Computed values

| Crystal | Symmetry | Case | Theory | Remark | Result |
|---|---|---|---|---|---|
| rhombohedral KPrS2 | #166 | at a temperature of 600 K | r²SCAN+rVV10 | - | wavenumber below which vibrational modes carry 50% of the heat current 65 cm⁻¹; wavenumber below which vibrational modes carry 90% of the heat current 122 cm⁻¹ |
| monoclinic O8PdSn2Sr2 | #12 | - | r2SCAN | - | ε∞ 4.17; ε_ion 5.38; refractive index (RI) 2.04; birefringence 0.343; below-bandgap Fresnel reflectance 0.117; electronic polarizability αe 23.1 Å³ per formula unit |
| triclinic AgBaF5 | #2 | hole transport | HSE06+SOC | - | peak relaxation-time-normalized power factor at 300 K 15 ×10¹⁰ W/(m K² s); peak relaxation-time-normalized power factor at 600 K 15 ×10¹⁰ W/(m K² s); peak relaxation-time-normalized power factor at 900 K 13 ×10¹⁰ W/(m K² s) |
| VSbO2F6 | P-1 | holes | HSE06+SOC | The holes are so heavy that they may hop rather than move in bands, which the calculation assumes | absolute Seebeck coefficient S(T = 300 K) at doping level N = 1e+18 cm⁻³ 771 μV/K; absolute Seebeck coefficient S(T = 300 K) at doping level N = 1e+19 cm⁻³ 573 μV/K; absolute Seebeck coefficient S(T = 300 K) at doping level N = 1e+20 cm⁻³ 374 μV/K; absolute Seebeck coefficient S(T = 300 K) at doping level N = 1e+21 cm⁻³ 166 μV/K |